First-principles data

- monoclinic AsCsH2O3S (Cm): DFT (r2SCAN) conduction-band density-of-states effective mass 0.59 m_0, effective conduction band density of states (300 K) 1.1e+19 cm⁻³, energy of the next conduction band above the lowest one 1.95 eV, effective mass (holes) 8.1 m_0, m_h* (DOS) 9.8 m_0, effective density of states in the valence band at room temperature 7.7e+20 cm⁻³
- triclinic C17H12ClNO5 (P-1): r2SCAN+rVV10 conduction-band density-of-states effective mass 9.9 m_0, effective conduction band density of states (300 K) 7.8e+20 cm⁻³, energy of the next conduction band above the lowest one 0.09 eV, effective mass (holes) 28 m_0, m_h* (DOS) 8.8 m_0, effective density of states in the valence band at room temperature 6.5e+20 cm⁻³
- monoclinic Br4F2Tl2U (C2/m): r2SCAN+U conduction-band density-of-states effective mass 13 m_0, effective conduction band density of states (300 K) 1.2e+21 cm⁻³, separation between the lowest conduction band and the next one of the same spin 0.00 eV, E_CBM(opposite spin) − E_CBM 0.57 eV, effective mass (holes) 7.9 m_0, m_h* (DOS) 3.8 m_0
- orthorhombic CdCoO4Pb (Imma): r2SCAN+U conduction-band density-of-states effective mass 0.27 m_0, effective conduction band density of states (300 K) 3.6e+18 cm⁻³, separation between the lowest conduction band and the next one of the same spin 2.05 eV, effective mass (holes) 2.7 m_0, m_h* (DOS) 5.3 m_0, effective density of states in the valence band at room temperature 3e+20 cm⁻³
- monoclinic CrFeO8P2 (P2_1/m): r2SCAN+U conduction-band density-of-states effective mass 32 m_0, effective conduction band density of states (300 K) 4.6e+21 cm⁻³, separation between the lowest conduction band and the next one of the same spin 0.00 eV, effective mass (holes) 14 m_0, m_h* (DOS) 7.4 m_0, effective density of states in the valence band at room temperature 5e+20 cm⁻³
- monoclinic AlKS2 (C2/c): r2SCAN+rVV10 conduction-band density-of-states effective mass 0.35 m_0, effective conduction band density of states (300 K) 5.1e+18 cm⁻³, energy of the next conduction band above the lowest one 0.34 eV, effective mass (holes) 1.9 m_0, m_h* (DOS) 3.1 m_0, effective density of states in the valence band at room temperature 1.3e+20 cm⁻³
- rhombohedral Er3K4O8Sc (R-3m): DFT (r2SCAN) conduction-band density-of-states effective mass 1.1 m_0, effective conduction band density of states (300 K) 2.7e+19 cm⁻³, energy of the next conduction band above the lowest one 0.03 eV, effective mass (holes) 1.9 m_0, m_h* (DOS) 3.8 m_0, effective density of states in the valence band at room temperature 1.9e+20 cm⁻³
- monoclinic AuBaF6 (C2/m): DFT (r2SCAN) conduction-band density-of-states effective mass 20 m_0, effective conduction band density of states (300 K) 2.2e+21 cm⁻³, separation between the lowest conduction band and the next one of the same spin 0.59 eV, m_h* (DOS) 32 m_0, effective density of states in the valence band at room temperature 4.5e+21 cm⁻³, energy separation to the next valence band of the same spin 0.88 eV
- BaFeN3 (Cmcm): DFT (r2SCAN) conduction-band density-of-states effective mass 2.0 m_0, effective conduction band density of states (300 K) 7.2e+19 cm⁻³, separation between the lowest conduction band and the next one of the same spin 0.41 eV, effective mass (holes) 2.9 m_0, m_h* (DOS) 5.8 m_0, effective density of states in the valence band at room temperature 3.5e+20 cm⁻³
- Na3LiU3S8 (R-3m): DFT (r2SCAN) conduction-band density-of-states effective mass 7.9 m_0, effective conduction band density of states (300 K) 5.6e+20 cm⁻³, separation between the lowest conduction band and the next one of the same spin 0.00 eV, E_CBM(opposite spin) − E_CBM 0.86 eV, effective mass (holes) 5.8 m_0, m_h* (DOS) 6.9 m_0
- hexagonal BiNa3 (P6_3/mmc): r2SCAN+rVV10 conduction-band density-of-states effective mass 0.049 m_0, effective conduction band density of states (300 K) 2.7e+17 cm⁻³, energy of the next conduction band above the lowest one 1.61 eV, effective mass (holes) 1.3 m_0, m_h* (DOS) 2.6 m_0, effective density of states in the valence band at room temperature 1e+20 cm⁻³
- Rb2CeNp2S6 (C2/m): r2SCAN+rVV10 conduction-band density-of-states effective mass 2.9 m_0, effective conduction band density of states (300 K) 1.2e+20 cm⁻³, separation between the lowest conduction band and the next one of the same spin 0.03 eV, E_CBM(opposite spin) − E_CBM 0.77 eV, effective mass (holes) 7.6 m_0, m_h* (DOS) 9.0 m_0
- cubic La2MnNiO6 (Fm-3m): r2SCAN+U conduction-band density-of-states effective mass 1.1 m_0, effective conduction band density of states (300 K) 3e+19 cm⁻³, separation between the lowest conduction band and the next one of the same spin 1.73 eV, E_CBM(opposite spin) − E_CBM 1.18 eV, effective mass (holes) 0.64 m_0, m_h* (DOS) 4.4 m_0
- triclinic C17H16O4 (P1): r2SCAN+rVV10 conduction-band density-of-states effective mass 8.3 m_0, effective conduction band density of states (300 K) 6e+20 cm⁻³, energy of the next conduction band above the lowest one 0.37 eV, effective mass (holes) 5.2 m_0, m_h* (DOS) 7.6 m_0, effective density of states in the valence band at room temperature 5.3e+20 cm⁻³
- trigonal CaCdF6Sn (P312): DFT (r2SCAN) conduction-band density-of-states effective mass 0.76 m_0, effective conduction band density of states (300 K) 1.7e+19 cm⁻³, energy of the next conduction band above the lowest one 2.41 eV, effective mass (holes) 1.8 m_0, m_h* (DOS) 2.6 m_0, effective density of states in the valence band at room temperature 1.1e+20 cm⁻³
- Ag4HgGe2S7 (Cc): DFT (r2SCAN) conduction-band density-of-states effective mass 0.17 m_0, effective conduction band density of states (300 K) 1.8e+18 cm⁻³, energy of the next conduction band above the lowest one 1.00 eV, effective mass (holes) 1.5 m_0, m_h* (DOS) 2.5 m_0, effective density of states in the valence band at room temperature 9.8e+19 cm⁻³
- trigonal F6LiPdRb (P312): DFT (r2SCAN) conduction-band density-of-states effective mass 21 m_0, effective conduction band density of states (300 K) 2.4e+21 cm⁻³, energy of the next conduction band above the lowest one 0.01 eV, effective mass (holes) 19 m_0, m_h* (DOS) 24 m_0, effective density of states in the valence band at room temperature 2.9e+21 cm⁻³
- triclinic C18H22CuN4O8 (P-1): r2SCAN+rVV10 conduction-band density-of-states effective mass 9.0 m_0, effective conduction band density of states (300 K) 6.8e+20 cm⁻³, separation between the lowest conduction band and the next one of the same spin 0.32 eV, E_CBM(opposite spin) − E_CBM 0.34 eV, effective mass (holes) 11 m_0, m_h* (DOS) 6.5 m_0
- AgCuCr2O4 (P-6m2): r2SCAN+U conduction-band density-of-states effective mass 6.0 m_0, effective conduction band density of states (300 K) 3.7e+20 cm⁻³, separation between the lowest conduction band and the next one of the same spin 0.00 eV, effective mass (holes) 3.4 m_0, m_h* (DOS) 18 m_0, effective density of states in the valence band at room temperature 1.9e+21 cm⁻³
- triclinic Br6CuI2Na (P-1): r2SCAN+rVV10 conduction-band density-of-states effective mass 5.7 m_0, effective conduction band density of states (300 K) 3.4e+20 cm⁻³, energy of the next conduction band above the lowest one 2.18 eV, effective mass (holes) 1.6 m_0, m_h* (DOS) 2.9 m_0, effective density of states in the valence band at room temperature 1.3e+20 cm⁻³
- triclinic C2CaCuO6 (P-1): DFT (r2SCAN) conduction-band density-of-states effective mass 18 m_0, effective conduction band density of states (300 K) 1.9e+21 cm⁻³, separation between the lowest conduction band and the next one of the same spin 3.45 eV, E_CBM(opposite spin) − E_CBM 3.45 eV, effective mass (holes) 4.3 m_0, m_h* (DOS) 2.8 m_0
- C18H12BrN5O (P-1): r2SCAN+rVV10 conduction-band density-of-states effective mass 8.2 m_0, effective conduction band density of states (300 K) 5.9e+20 cm⁻³, energy of the next conduction band above the lowest one 0.01 eV, effective mass (holes) 26 m_0, m_h* (DOS) 9.7 m_0, effective density of states in the valence band at room temperature 7.6e+20 cm⁻³
- tetragonal NaPPtS4 (I4/mcm): DFT (r2SCAN) conduction-band density-of-states effective mass 1.4 m_0, effective conduction band density of states (300 K) 4.1e+19 cm⁻³, energy of the next conduction band above the lowest one 0.42 eV, effective mass (holes) 1.6 m_0, m_h* (DOS) 1.6 m_0, effective density of states in the valence band at room temperature 5e+19 cm⁻³
- triclinic C19H17Cl2PPd (P-1): r2SCAN+rVV10 conduction-band density-of-states effective mass 6.0 m_0, effective conduction band density of states (300 K) 3.7e+20 cm⁻³, energy of the next conduction band above the lowest one 0.12 eV, m_h* (DOS) 15 m_0, effective density of states in the valence band at room temperature 1.4e+21 cm⁻³, energy separation ΔE to the next valence band 0.01 eV
- ZnC2S2O6F6 (R-3): r2SCAN+rVV10 conduction-band density-of-states effective mass 2.4 m_0, effective conduction band density of states (300 K) 9.4e+19 cm⁻³, energy of the next conduction band above the lowest one 0.87 eV, effective mass (holes) 3.0 m_0, m_h* (DOS) 10 m_0, effective density of states in the valence band at room temperature 8.4e+20 cm⁻³
- hexagonal Mn3O8Sn (P6_3mc): r2SCAN+U conduction-band density-of-states effective mass 2.4 m_0, effective conduction band density of states (300 K) 9.1e+19 cm⁻³, separation between the lowest conduction band and the next one of the same spin 0.04 eV, E_CBM(opposite spin) − E_CBM 0.53 eV, effective mass (holes) 7.2 m_0, m_h* (DOS) 7.2 m_0
- AlTa(PO4)2(SO4) (Cc): DFT (r2SCAN) conduction-band density-of-states effective mass 5.0 m_0, effective conduction band density of states (300 K) 2.8e+20 cm⁻³, energy of the next conduction band above the lowest one 0.09 eV, effective mass (holes) 4.0 m_0, m_h* (DOS) 6.6 m_0, effective density of states in the valence band at room temperature 4.2e+20 cm⁻³
- monoclinic Ce2NpS6Tl3 (C2/m): r2SCAN+rVV10 conduction-band density-of-states effective mass 8.2 m_0, effective conduction band density of states (300 K) 5.9e+20 cm⁻³, separation between the lowest conduction band and the next one of the same spin 0.00 eV, E_CBM(opposite spin) − E_CBM 0.29 eV, m_h* (DOS) 16 m_0, effective density of states in the valence band at room temperature 1.6e+21 cm⁻³
- monoclinic O8P2Sn3 (C2/c): DFT (r2SCAN) conduction-band density-of-states effective mass 0.76 m_0, effective conduction band density of states (300 K) 1.7e+19 cm⁻³, energy of the next conduction band above the lowest one 0.88 eV, effective mass (holes) 1.6 m_0, m_h* (DOS) 3.6 m_0, effective density of states in the valence band at room temperature 1.7e+20 cm⁻³
- monoclinic C5H7ClN2O3S (P2_1/c): r2SCAN+rVV10 conduction-band density-of-states effective mass 9.3 m_0, effective conduction band density of states (300 K) 7.1e+20 cm⁻³, energy of the next conduction band above the lowest one 0.00 eV, effective mass (holes) 28 m_0, m_h* (DOS) 15 m_0, effective density of states in the valence band at room temperature 1.4e+21 cm⁻³
- monoclinic KSnTe4V (Pm): r2SCAN+rVV10 conduction-band density-of-states effective mass 2.8 m_0, effective conduction band density of states (300 K) 1.2e+20 cm⁻³, separation between the lowest conduction band and the next one of the same spin 0.22 eV, effective mass (holes) 1.0 m_0, m_h* (DOS) 3.5 m_0, effective density of states in the valence band at room temperature 1.6e+20 cm⁻³
- trigonal BaBr9Cs3Pb2 (P-3m1): r2SCAN+rVV10 conduction-band density-of-states effective mass 0.47 m_0, effective conduction band density of states (300 K) 8.1e+18 cm⁻³, energy of the next conduction band above the lowest one 0.14 eV, effective mass (holes) 0.70 m_0, m_h* (DOS) 0.63 m_0, effective density of states in the valence band at room temperature 1.3e+19 cm⁻³